Within GGA-PBEsol, orthorhombic Al1 N3 Sc1 Y1 in #65 (remark: doubtful: the gap is so narrow that the bands may be inverted) is found to have a hole mass (harmonic mean over directions) of 0.358 m_e.

Ga3P2As in P3m1 (-0.8% biaxial strain in the (0001) plane) was studied in GLLB-SC, where its hole mass (harmonic mean over directions) equals 0.206 m_e.

orthorhombic ordered Ge1.5Si1.5N4 in #44 (+0.75% shear strain between [001] and [010]) was studied in PBE+D3, where its hole mass (harmonic mean over directions) equals 0.779 m_e.

Li2TaNbO6 in R3 was studied in GGA-PBEsol, where its hole mass (harmonic mean over directions) equals 1.908 m_e.

tetragonal Hf1 O8 Si2 Zr1 in #119 was studied in LDA, where its hole mass (harmonic mean over directions) equals 2.232 m_e.

Within GGA-PBEsol, Pb2TiHfO6 in Amm2 is found to have a hole mass (harmonic mean over directions) of 0.531 m_e.

Within r2SCAN+rVV10, trigonal Hf1 S1 Se1 in #164 (+3% biaxial strain in the (0001) plane) is found to have a hole mass (harmonic mean over directions) of 0.310 m_e, an energy relative to the unstrained cell of 20.31 meV/atom and a mean in-plane stress, positive in tension of 4.354 GPa.

triclinic Cd1 Nb1 O7 V1 Zn1 in #1 (-3% biaxial strain in the (001) plane) was studied in GGA-PBE (remark: doubtful), where its hole mass (harmonic mean over directions) equals 2.529 m_e.

orthorhombic LaF3 (lanthanum fluoride) in #62 (+0.5% uniaxial strain along [100]) was studied in GGA-PBE (remark: doubtful: the result may have an error that comes from the set-up or the analysis), where its hole mass (harmonic mean over directions) equals 8.167 m_e.

tetragonal O6 Sn1 Sr2 Zr1 in #123 was studied in GGA-PBE (remark: doubtful), where its hole mass (harmonic mean over directions) equals 1.374 m_e.

Within GGA-PBEsol, monoclinic Al3 As6 Ga2 In1 in #8 is found to have a hole mass (harmonic mean over directions) of 0.144 m_e.

rhombohedral Li1 Na1 Nb2 O6 in #146 was studied in GGA-PBEsol, where its hole mass (harmonic mean over directions) equals 2.877 m_e.

tetragonal C2 Si1 Ti1 in #115 was studied in GGA-PBEsol, where its hole mass (harmonic mean over directions) equals 1.182 m_e, its shear modulus (Hill average) equals 57.24 GPa, its Young's modulus (Hill average) equals 156.0 GPa, its elastic constant C11 equals 357.8 GPa and its elastic constant C12 equals 67.41 GPa.

cubic ordered Sn0.75Si0.25C in #215 (+0.8% biaxial strain in the (001) plane) was studied in LAK, where its hole mass (harmonic mean over directions) equals 0.477 m_e, its energy relative to the unstrained cell equals 1.576 meV/atom and its mean in-plane stress, positive in tension equals 2.137 GPa.

monoclinic Li2CO3 (lithium carbonate) in #12 was studied in GGA-PBEsol (remark: doubtful), where its hole mass (harmonic mean over directions) equals 2.471 m_e.

Within r2SCAN+rVV10, MgCdPb2O4 in I4mm (+1.6% biaxial strain in the (001) plane) is found to have a hole mass (harmonic mean over directions) of 1.019 m_e, an energy relative to the unstrained cell of 4.221 meV/atom and a mean in-plane stress, positive in tension of 2.384 GPa.

Within r2SCAN+D3(BJ), a sheet of Bi2Se3 (bismuth selenide) (remark: doubtful) is found to have a hole mass (harmonic mean over directions) of 1.025 m_e.

Within PBE+D3(BJ), monoclinic ordered Sb2S1.5Se1.5 in #11 (+1% biaxial strain in the (001) plane, other dimensions held) is found to have a hole mass (harmonic mean over directions) of 0.546 m_e, an energy relative to the unstrained cell of 1.461 meV/atom and a mean in-plane stress, positive in tension of 0.956 GPa.

HfGeSiO6 in P2 was studied in GGA-PBE (remark: doubtful), where its hole mass (harmonic mean over directions) equals 2.646 m_e.

Within GGA-PBEsol, CsPbBr2Cl in P4/mmm (-1.6% biaxial strain in the (100) plane) is found to have a hole mass (harmonic mean over directions) of 0.133 m_e, an energy relative to the unstrained cell of 4.210 meV/atom and a mean in-plane stress, positive in tension of -1.074 GPa.

Within rev-vdW-DF2, trigonal Bi1 Ge2 Sb1 Te5 in #156 is found to have a hole mass (harmonic mean over directions) of 0.062 m_e.

CaPbTi2O6 in P4/mmm was studied in GGA-PBE (remark: doubtful), where its hole mass (harmonic mean over directions) equals 1.436 m_e.

Within PBE+D3(BJ), monoclinic Cd1 Hg1 Te4 Zn2 in #8 (+2% uniaxial strain along [010]) is found to have a hole mass (harmonic mean over directions) of 0.097 m_e.

Within LDA, rhombohedral In1 N4 Sc2 Y1 in #160 is found to have a hole mass (harmonic mean over directions) of 0.401 m_e.